First-principles data

[LDA] Cs3Rb3Au4I2 (#12): mean atomic volume = 42.4 Å³/atom
[r2SCAN] K2LaAgI6 (#164) (remark: without LO-TO splitting): highest phonon wavenumber at q = 0 (without LO–TO splitting) = 147 1/cm
[PBEsol0] Ca3Hf2PbO9 (#164): calculated band gap Eg = 5.35 eV
[rVV10] InBiCl6 (#149): calculated band gap Eg = 2.83 eV
[DD-PBE0] GaGeO3 (#162), -3.6% strain applied along the [11-20] axis: calculated band gap Eg = 5.03 eV
[r²SCAN+SOC] Au2HPS4 (#1): formation energy from the elements = -0.16 eV/atom
[r²SCAN+rVV10] Sc4Al3 (#191): formation energy from the elements = -0.37 eV/atom
[r2SCAN] Ge5SSe2Te2 (#160) (remark: doubtful: the gap is so narrow that the bands may be inverted): hole effective mass mh* harmonically averaged over directions = 0.384 mₑ